DFT results

formula	symmetry	method	remark	magnetization M [μ_B/atom]
TlFe₄Te₅ (thallium iron telluride)	Pmm2	r2SCAN	-	0.0
SnRuF₈ (tin ruthenium fluoride)	P4/mmm	r2SCAN	-	0.3
Sr2FeTaO6	P21/c	r²SCAN+U	-	0.0
PO2Cl3	P21	r²SCAN+D4	-	0.0
Ag2UCl6	P321	r²SCAN+rVV10	-	0.0
LaV₂Ru₂Cu intermetallic	Cmcm	r²SCAN+rVV10	-	0.0
Li₃Ni₂Nb₃O₁₂ (lithium nickel niobium oxide)	R3	r2SCAN	the magnetic order is undecided	0.1
MgHf intermetallic	Pm-3m	r2SCAN	-	0.0
Tl₂Zr(BO₃)₂	R-3m	r²SCAN+rVV10	-	0.0
YTaN₃ (yttrium tantalum nitride)	Pbam	r2SCAN	-	0.0
NaTlPb₂F₆ (sodium thallium lead fluoride)	P3m1	r2SCAN	-	0.0
Li₂IrSi₃ (lithium iridium silicide)	P6₃/mmc	r2SCAN	-	0.0
V₃As₄O₁₅	Cm	r²SCAN+U	-	0.0
ZrV4C4	I4/m	PBEsol	-	0.0
Bi₃SbI₂Br₂	Cm	r²SCAN+rVV10	-	0.0
Ta₃Ni₅ intermetallic	P4/mmm	r2SCAN	-	0.1
celestine (SrSO₄)	Pnma	r²SCAN+rVV10	-	0.0
Li₅Mg₃N₄ (lithium magnesium nitride)	P-43m	r2SCAN	-	0.1
natrochalcite-type NaNi₂Mo₂O₁₀H₃	-	r²SCAN+U	-	0.0
Li₂MgGeSe₄	I-4	HSEsol	-	0.0
BiHfSbO₆	P312	HSE06	-	0.0
LiNiRuO₄ (lithium nickel ruthenium oxide)	P2/m	r²SCAN+U	-	0.0
PbMnO₃ (lead manganese oxide)	Fd-3m	r²SCAN+rVV10	-	0.5
CsRbCrO₄ (cesium rubidium chromium oxide)	P3m1	r2SCAN	-	0.0